compound; space group; system; method; remark; result; observed
cubic CdS; F-43m; Ag dopant on a Cd site; DFT-HSE06; "less sure for a partly filled d or f shell; a lower state may be missing"; "transition level above valence band (0/-1) 0.56 eV; transition level below conduction band (0/-1) 1.55 eV"; CdS (P63mc): defect level above the valence band = 260 meV (for Ag, acceptor)
CH3CH(CH2)NCHCNC(CH2)CH2* + O* → CH3CH(CH)NCHCNC(CH2)CH2* + OH* on Ni(111); -; -; harmonic transition-state theory on r2SCAN+rVV10//rev-vdW-DF2; "the same calculation in rev-vdW-DF2 missed its lab check on barriers; its magnetic state may differ from rev-vdW-DF2's"; "log10 of the forward rate constant in s⁻¹ (200 °C, per site at unit coverages) 4.4; log10 of the forward rate constant in s⁻¹ (300 °C, per site at unit coverages) 6.0; log10 of the forward rate constant in s⁻¹ (400 °C, per site at unit coverages) 7.1; log10 of the backward rate constant in s⁻¹ (300 °C, per site at unit coverages) 4.6"; -
gaseous Hf(OMe)4(NHMe2); -; name: (dimethylamine)tetramethoxohafnium; PBE0-D3(BJ)//ωB97X-D3(BJ); not checked against measurements; vertical ionization energy 8.61 eV; -
zinc-blende SiGe; F-43m; interstitial Ni, an ordered alloy, in its lowest form at each charge; DFT-HSE06; not checked against measurements; "change in formation energy at a hydrostatic volume change of -1.5% (charge 0) 44 meV; change in formation energy at a hydrostatic volume change of +1.5% (charge 0) -42 meV; change in formation energy at -2% biaxial strain in the (001) plane in the most favourable orientation (charge 0) 76 meV; change in formation energy at +2% biaxial strain in the (001) plane in the most favourable orientation (charge 0) -72 meV; change in formation energy at -1% strain under uniaxial stress along [110] in the most favourable orientation (charge 0) 11 meV; change in formation energy at +1% strain under uniaxial stress along [110] in the most favourable orientation (charge 0) -26 meV"; -
a-In–Ga–Zn–O with cation ratio In:Ga:Zn = 4:2:3; -; O atom (bonded to 1 In, 1 Ga and 1 Zn at 1.82 to 2.15 Å), quenched structure 6, no defects; r2SCAN with semicore states; "such values missed their lab check; a learned potential made the glass"; quadrupole coupling C_Q of ¹⁷O 5.24 MHz; -
monoclinic HfO2(-111) fluorinated to 18.3 F atoms/nm²; -; "surface F atom (bonded to 2 Hf; 1.1 Å below the adsorbate-free surface's top heavy atom; one of 2 alike) beside intact adsorbed aniline, adsorbed at a surface density of 0.76 × 10¹⁴ per cm²"; HSE06 ΔSCF on r2SCAN+rVV10 geometries; "its lab check passed, but had no case like this; the surface is metastable, as it has a lower form; a bond of the surface opens"; core-level F 1s binding energy (from the vacuum level of the adsorbate-free surface, calibrated to one measured line) 692.98 eV; -
β-Ga2O3; C2/m; C on O's site next to interstitial H, charge -1, at a 3-fold site of O, Cs symmetry, local vibrational mode: the highest of 4, mainly a stretch of C-H; DFT-r2SCAN; -; "share of the mode's kinetic energy (on the defect's H) 0.93; share of the mode's kinetic energy (on the defect's C) 0.07"; -
amorphous In-Ga-Zn oxide (In:Ga:Zn = 1:2:1); -; "O atom (bonded to 2 Ga and 1 Zn; 3.56 Å from the defect) at interstitial H (charge -1; as a hydroxyl; nearest metals Ga at 2.5 Å, Ga at 2.6 Å, Ga at 2.9 Å, Ga at 3.0 Å and Zn at 3.2 Å)"; HSE06 on r2SCAN geometries; "such values missed their lab check; a learned potential made the glass; metals trap two of the electrons, and in HSE06 such forms are almost never as stable as charge +1"; quadrupole coupling C_Q of ¹⁷O 5.30 MHz; -
hexagonal GeO2; -; N dopant on an O site, charge +1, spin 1, about C1 symmetry, nucleus: O with 2 Ge at 1.72 to 1.77 Å, 2.79 Å from the atom with the most spin; DFT-HSE06; a lower, rearranged state exists; "isotropic ¹⁷O hyperfine coupling a -3.22 MHz; axial ¹⁷O hyperfine coupling b (A∥ = a + 2b) -4.11 MHz; quadrupole coupling eQVzz/h of ¹⁷O -7.51 MHz; field-gradient asymmetry η 0.46; net spin on the atom (in its Voronoi cell) 0.043 electrons; net s spin on the atom (in its PAW sphere) 0.001 electrons"; -
single fluorine adatom on the bare NiSi(010) surface indexed in the Pnma setting with b as the smallest lattice parameter; -; -; transition-state theory on r2SCAN+rVV10; "this method missed its lab check on barriers; the search for paths was incomplete; probably depends on the cell's size; the thin slab distorts; the surface is metastable, as it has a lower form"; "rate per path of hopping in the second easiest direction (25 °C) 2.5e-24 s⁻¹; rate per path of hopping in the second easiest direction (100 °C) 5.3e-17 s⁻¹; rate per path of hopping in the second easiest direction (250 °C) 1.2e-08 s⁻¹; rate per path of hopping in the second easiest direction (400 °C) 0.00052 s⁻¹"; -
Cu2O(100) with 5.6 bridging OH per 100 Å² (model for the native oxide on copper); -; "reaction C6H11O* + H2O → C6H12O + OH* at a full inhibitor layer of 3-hexyne (bound by hexyne + H* → C6H11*; 2.8 per nm²), supercell area 1.43 nm², p_gas = 10 Pa"; transition-state theory on r2SCAN+rVV10; "this method missed its lab check on layers' densities and losses; the reference surface relaxed to a lower form"; "log10 of the reverse rate constant in s⁻¹ (250 °C) 11.4; log10 of the reaction probability per collision (250 °C) -7.3"; -
Si(100)-2×1:H, with a single H on every dimer atom; -; reaction Si-H* + PH3 → Si-PH2* + H2, A = 1.18 nm² per cell; rev-vdW-DF2//r2SCAN+rVV10; not checked against measurements; "reaction energy (from the separated reactants to the adsorbed products) -0.35 eV; reaction energy (from the separated reactants to the separated products) -0.31 eV; desorption energy of the gaseous product 0.04 eV"; -
the aqueous cleavage of the Ti-O bond of Ti(OH)3-OSi(OH)3 (a cluster model of a silicate of Ti) by OH⁻; -; 3 further explicit waters, etchant at 1 mol/L, hydrolysis; ωB97M-V/SMD//B3LYP-D4; "this method missed its lab check; includes the metal's uptake of water; the metal may hold too few waters; forms with a further bridge, which can be much lower, were left out"; "Gibbs energy of the reactant complex relative to the separated reactants (25 °C) -55.0 kJ/mol; Gibbs energy of the product complex relative to the separated reactants (25 °C) -31.8 kJ/mol"; -
gaseous Rh(SiH3)(CO)3⁺; -; doublet, cation of: tricarbonyl(silyl)rhodium; ωB97X-D3(BJ); -; highest Hirshfeld spin population on one carbonyl ligand 0.09; -
dehydrated amorphous SiO2 with strained, exposed Si sites and 1.4 free OH/nm²; -; "surface O atom (bonded to Si, and to Al of the adsorbate; 1.8 Å below the adsorbate-free surface's top heavy atom) beside reacted AlMe2(OiPr) (inserted into a surface Si-O bond), adsorbed at a surface density of 0.69 × 10¹⁴ per cm²"; r2SCAN+rVV10; "one small patch, and a learned potential made the glass; the surface is metastable, as it has a lower form; other products may be lower"; "bond length O-Si 1.59 Å; bond length O-Al (to the adsorbate) 1.74 Å"; -
dissociation of adsorbed cyclo[CH2CH2CH2CH2CH2CH] into cyclo[CH2CH2CH2CH2CHCH]* and H* on W(110); -; -; r2SCAN+rVV10//rev-vdW-DF2; not checked against measurements; reaction energy (each species adsorbed separately) -1.11 eV; -
pre-reactive complex for the protonolysis reaction Al(CH3)2Cl + HCl → Al(CH3)Cl2 + CH4 in the gas phase; -; multiplicity: singlet; ωB97X-D3(BJ); -; "entropy at 298 K and 1 bar relative to the separated reactants -125.0 J/(mol K); total Hirshfeld charge on the first reactant's atoms -0.20 e"; -
a-In–Ga–Zn–O with cation ratio In:Ga:Zn = 2:1:2; -; "O atom (bonded to 2 In and 2 Zn; 2.47 Å from the defect) at an O vacancy holding two H (charge 0; as two H on metals; the missing O was bonded to 3 In and 1 Ga; nearest metals Ga at 1.9 Å, In at 2.3 Å, In at 2.6 Å, In at 2.6 Å and Ga at 3.3 Å)"; DFT-r2SCAN; "not checked against measurements; a learned potential made the glass; with the core hole its sign may differ"; "initial-state O 1s binding-energy shift (relative to its element's mean in the defect-free film) -0.31 eV; initial-state O 1s binding-energy shift (relative to the same atom without the defect) -0.11 eV"; -
gas-phase reaction Al(CH3CH(CH3)O)(CH3)2 + Si(OCH3)(OSiH3)3 → Al(CH3O)(CH3)2 + Si(OSiH3)3(OCH(CH3)2); -; "second reactant: a molecular model of a methoxy group; surface modeled: silica"; collision-limit rate theory on ωB97M-V//ωB97X-D3(BJ); "not checked against measurements; no saddle was found, and the real rate may be far lower; the pair has a much lower bound form, so the molecule may stay on the site instead"; "log10 of an upper bound on the rate constant in cm³ molecule⁻¹ s⁻¹ (100 °C, high-pressure limit) -10.4; log10 of an upper bound on the rate constant in cm³ molecule⁻¹ s⁻¹ (200 °C, high-pressure limit) -10.3; log10 of an upper bound on the rate constant in cm³ molecule⁻¹ s⁻¹ (300 °C, high-pressure limit) -10.3; log10 of an upper bound on the rate constant in cm³ molecule⁻¹ s⁻¹ (400 °C, high-pressure limit) -10.3"; -
Si2H6 on an initially clean (10-10) surface of AlN; -; not dissociated, surface concentration 1.08E14 cm-2; r2SCAN+rVV10; "at best metastable, as a reacted form is lower in r2SCAN+rVV10; some Bader basins are ill defined"; net Bader charge on the adsorbate -0.09 e; -
Pt; Fm-3m; Ta_Pt at the (111) CTB; PBEsol on r2SCAN geometries; "not checked against measurements; the reference site may not be converged"; "segregation energy (on the site nearest the fault plane, negative if bound) -0.046 eV; segregation energy (on the lowest site near the fault, negative if bound) -0.059 eV"; -
the product complex of the gas-phase reaction Zr(N(CH3)2)4 + HOSiH2OSiH2OH → Zr(OSiH2OSiH2OH)(N(CH3)2)3 + HN(CH3)2; -; "singlet; second reactant: a molecular model of a pair of neighbouring silanols; surface modeled: silica"; PBE0-D3(BJ)//ωB97X-D3(BJ); not checked against measurements; enthalpy at 298 K relative to the separated reactants -192.6 kJ/mol; -
amorphous InGaZnO4; -; "O atom (bonded to 2 In, 1 Ga and 1 Zn; 3.89 Å from the defect) at an O vacancy (charge 0; the missing O was bonded to 1 In and 3 Zn; nearest metals In at 1.6 Å, Zn at 1.8 Å, Zn at 2.2 Å, Zn at 2.6 Å and In at 3.2 Å)"; LAK on r2SCAN geometries; "such values missed their lab check; a learned potential made the glass"; quadrupole coupling C_Q of ¹⁷O 1.57 MHz; -
the aqueous cleavage of the Si-N bond of SiF3-N(SiH3)2 (a cluster model of silicon nitride) by water (helped by H3PO4); -; 3 further explicit waters, etchant at 1 mol/L, associative path; LC-ωPBE-D3(BJ)/SMD//B3LYP-D4; this method missed its lab check; "Gibbs energy of the fourth transition state relative to the separated reactants (Si-N breaks, 25 °C) 16.4 kJ/mol; Gibbs energy of the product complex relative to the separated reactants (25 °C) -7.2 kJ/mol"; -
Cu; Fm-3m; Ru-F pair (Ru on Cu's site and F on Cu's site), 108-site supercell, 2.26 Å apart, on lattice sites 2.53 Å apart, sharing 2 host neighbours; DFT-r2SCAN; this method missed its lab check on indium's pairs in Cu and Ag; binding energy (positive if they attract) -0.166 eV; -
thermal ALD of NbSi2 on Si-terminated NbSi2(10-12) from Nb(CH3O)5, then SiH2I2; -; doses: 10 Pa for 2 s then 100 Pa for 10 s, with 5 s purges; a mean-field microkinetic model on r2SCAN+rVV10//rev-vdW-DF2 (worse than guessing on published processes); "this model missed its lab check; growth from the precursor alone may be false; the model has no sink for the precursor's carbon, so any that stays limits growth; some by-products' volatility is assumed; saturation is unsure, as dense layers rebuild the surface; no growth of NbSi2, with solid SiO2 favoured; that may be false, as this functional puts deposition too far uphill; a gap in growth may be false, as a full layer can jam in the model"; "net Nb growth per cycle (300 °C) 0.019 atoms/nm²; net Si growth per cycle (300 °C) 0.039 atoms/nm²; net Nb growth per cycle (400 °C) 0.00 atoms/nm²; net Si growth per cycle (400 °C) 0.00 atoms/nm²"; -
Rh8Zn5B4; Cmmm; after r2SCAN structural relaxation, unit cell with c < a < b; r2SCAN + spin-orbit coupling + Boltzmann transport with a constant mean free path; not checked against measurements; "transverse orbital magnetoresistance Δρ/ρ (averaged over three axes, with field times mean free path at 100 T nm) 2.6 %; transverse orbital magnetoresistance Δρ/ρ (averaged over three axes, with field times mean free path at 1000 T nm) 67 %; longitudinal orbital magnetoresistance Δρ/ρ (averaged over three axes, with field times mean free path at 100 T nm) 1.3 %; longitudinal orbital magnetoresistance Δρ/ρ (averaged over three axes, with field times mean free path at 1000 T nm) 26 %"; -
Ge; -; defect pair of a C substitutional and a N substitutional, at the measured lattice, charge -3, atom: C with 1 N at 1.24 Å and 2 Ge at 2.05 to 2.10 Å, part of the defect; r2SCAN ΔSCF; "such values missed their lab check; one k-point can split like atoms by about 0.3 eV"; initial-state part of the C 1s shift (relative to C on Ge's site at charge 0) -0.42 eV; -
Ge-Si bond breaking by H3PO4(aq) in SiGe modeled as a GeH2(SiH3)-SiH3 cluster; -; 3 more waters included explicitly, 1 mol dm⁻³ etchant, proceeds directly with no adduct; ωB97M-V/SMD//B3LYP-D4; this method missed its lab check; "electronic energy of the reactant complex relative to the separated reactants -28.2 kJ/mol; electronic energy of the transition state relative to the separated reactants (Ge-O forms, Ge-Si breaks and 3 H transfers) 133.0 kJ/mol; electronic energy of the product complex relative to the separated reactants -35.4 kJ/mol"; -
the reaction CH3CH2CH2* → CH3CHCH2* + H* on Si-terminated tetragonal MoSi2(112); -; -; harmonic transition-state theory on RPBE//rev-vdW-DF2; the barrier may be too low, as DFT didn't follow the whole path; "log10 of the forward rate constant in s⁻¹ (200 °C) -5.0; log10 of the forward rate constant in s⁻¹ (300 °C) -1.8; log10 of the forward rate constant in s⁻¹ (400 °C) 0.5; log10 of the backward rate constant in s⁻¹ (300 °C, per site at unit coverages) 1.5"; -
a-In–Ga–Zn–O with cation ratio In:Ga:Zn = 3:1:2; -; "O atom (bonded to 2 In and 1 Ga; 2.60 Å from the defect) at interstitial H (charge -1; as H on metal; nearest metals Zn at 1.7 Å, Ga at 1.8 Å, In at 2.6 Å, Ga at 3.2 Å and Zn at 3.2 Å)"; LAK on r2SCAN geometries; "such values missed their lab check; a learned potential made the glass; usually not the lowest form at this charge"; quadrupole coupling C_Q of ¹⁷O 5.24 MHz; -
reaction MoOCl3(g) + SiH4(g) → MoO(SiH3)Cl2(g) + HCl(g); -; -; ωB97M-V//ωB97X-D3(BJ); not checked against measurements; "reaction enthalpy at 298 K 55.1 kJ/mol; Gibbs energy of reaction at 100 °C and 1 bar 54.3 kJ/mol; Gibbs energy of reaction at 200 °C and 1 bar 53.8 kJ/mol; Gibbs energy of reaction at 300 °C and 1 bar 53.1 kJ/mol; Gibbs energy of reaction at 400 °C and 1 bar 52.3 kJ/mol"; -